formula & space group & system & method & remark & result \\
\hline
alpha-Al2O3 & R-3c & C on Al's site next to a vacancy of O, net spin 0 μB at charge +1 and 1 μB at charge 0, in a metastable form at charge +1 & r²SCAN + one-dimensional multiphonon theory with HSE06 coupling & it has rearranged away from the named sites; one charge is never the lowest (negative U); such values missed their lab check badly, and real capture can be far faster & direct multiphonon capture cross-section at 300 K (hole capture at charge 0) 6.1e-18 cm² \\
V at the coincidence-lattice interface between Cu(111) and Si-terminated 3C-SiC(111) & - & Γ = 1/0.72 atoms/nm², 13:9 interface supercell, twisted by 13.9°, SiC lattice strained -1.4% and -1.4% & RPBE & the same calculation in r2SCAN missed its lab check; an idealized interface, with no sites tried inside the SiC; the conductor would break within itself first & Rice-Wang change in the work of separation per solute atom (negative if embrittling) (solute on the Cu fracture surface) 0.80 eV \\
glassy Ga$_{2}$O$_{3}$ & - & O atom (bonded to 3 Ga; 2.67 Å from the defect) at an O vacancy with one H 2.6 Å away (charge -1; as H on metal; the missing O was bonded to 4 Ga; the metals nearest to the vacant site are Ga at 1.5 Å, Ga at 1.8 Å, Ga at 2.3 Å, Ga at 2.3 Å and Ga at 3.3 Å) & r2SCAN & such values missed their lab check; a learned potential made the glass; metals trap two of the electrons & quadrupole coupling C_Q of ¹⁷O 6.21 MHz; field-gradient asymmetry η 0.36 \\
Ti(0001) with 3.4×10¹⁴ Br/cm² on its terrace & - & etch step *TiBr3 + *Br → TiBr4(g) (the Ti is an adatom, and takes Br from the terrace), 1.19 nm² supercell & rev-vdW-DF2//r²SCAN+rVV10 & not checked against measurements; its electronic state is in doubt; r2SCAN+rVV10's magnetism here may be an artefact; the saddle may be that of another motion & activation barrier (from an intermediate) 0.34 eV; reverse barrier (from an intermediate) 0.25 eV; overall barrier (largest rise from any state to a later one, desorption included) 6.05 eV \\
beta-N$_{4}$Si$_{3}$ & - & hafnium-hafnium pair (HfSi–HfSi), charge -1, spin 1/2, about C1 symmetry, nucleus: Si with 4 N at 1.64 to 1.74 Å, 3.1 Å from the atom with the most spin & DD-PBE0 on HSE06 geometries & the isotropic part lacks core polarization & isotropic ²⁹Si hyperfine coupling a -62.3 MHz; axial ²⁹Si hyperfine coupling b (A∥ = a + 2b) -3.20 MHz \\
non-crystalline In-Ga oxide of metal composition In:Ga = 2:1 & - & O atom (bonded to 4 In; 3.69 Å from the defect) at an O vacancy holding one H (charge +1; as H on metal; the missing O was bonded to 2 In and 1 Ga; nearest metals Ga at 1.9 Å, In at 2.1 Å, In at 2.7 Å, In at 3.3 Å and In at 3.5 Å) & r2SCAN & such values missed their lab check; a learned potential made the glass; the sign means little, as η is near 1 & quadrupole coupling C_Q of ¹⁷O -1.90 MHz; field-gradient asymmetry η 0.97 \\
O/H:Ge(100)-(2×1) (one H on every dimer atom, 12.5 O nm⁻²) & - & reaction O(g) → O(surface), 1.28 nm² supercell & RPBE//r²SCAN+rVV10 & r2SCAN+rVV10 missed its lab check on metals; a rebuilt layer, which a real surface needn't reach & mean reaction energy (from zero up to this coverage) -5.25 eV \\
H-passivated Si$_{0.5}$Ge$_{0.5}$(100)-2×1 surface with one H atom per dimer atom & - & band of the Si-H stretch of SiH bonded to Ge and two Si (mixed with the Si-H stretch of SiH bonded to two Ge and Si; Si-H stretch of SiH bonded to three Ge; one mode per cell), 1.2 nm² surface cell & r²SCAN+rVV10 & one random arrangement of the alloy & harmonic wavenumber 2157 cm-1; anharmonic wavenumber (Morse estimate) 2076 cm-1; harmonic wavenumber with D in place of H 1552 cm-1 \\
ferroelectric orthorhombic HfO$_{2}$ & - & yttrium-carbon pair (YHf–CO), q = +1, 3-coordinate O site, point group C1 & HSE06 at r²SCAN's lattice & - & mean distance from C to 2 O neighbours (for the defect's C) 1.496 Å \\
Au monomer at a close-packed step on Al(100) & - & - & PBEsol & the same calculation in r2SCAN+rVV10 missed its lab check on barriers & hopping barrier on the upper terrace 0.884 eV; hopping barrier along the step's foot 0.548 eV; barrier for descending the step by a hop, from its upper edge 0.918 eV; Ehrlich-Schwoebel barrier by a hop (descent saddle less terrace saddle) 0.061 eV; barrier for descending the step by exchange, from its upper edge 0.514 eV; Ehrlich-Schwoebel barrier by exchange (descent saddle less terrace saddle) -0.343 eV \\
diffusion of B toward the bulk at the Al-terminated θ-CuAl$_{2}$(001) surface & - & B areal density 1.4 nm⁻², from the energetically preferred site in the top 2.15 Å to that 2.15–5 Å below the surface & BEEF-vdW + harmonic transition-state theory on rescaled rev-vdW-DF2 geometries and vibrations & not checked against measurements & log10 of the rate constant in s⁻¹ (200 °C) 9.5; log10 of the rate constant in s⁻¹ (300 °C) 10.2; log10 of the rate constant in s⁻¹ (400 °C) 10.6 \\
titanium silicide (TiSi) & Pnma & interstitial osmium (Os$_\text{i}$) diffusion, b < c < a & r2SCAN & - & Bader charge of Os (at the transition state) -1.86 e; magnetic moment of Os (at the transition state) 0 μB; relaxation volume (at the transition state) 24.2 Å³; shortest Os-Ti distance (at the transition state) 2.11 Å; shortest Os-Si distance (at the transition state) 2.26 Å \\